Simulation summary

[r2SCAN+rVV10] amorphous Si35In12Te53 (remark: a learned potential made the glass): electronic dielectric constant = 9.73, static dielectric constant = 14.0
[r2SCAN+rVV10] glassy (In₂O₃)₀.₅₉(Ga₂O₃)₀.₂₂(Al₂O₃)₀.₁₉ (remark: a learned potential made the glass): harmonic heat capacity (500 K) = 0.494 J/(g K), harmonic heat capacity (600 K) = 0.511 J/(g K)